[SCAN] SrMg2I6, two-dimensional structure: ionisation energy = 6.84 eV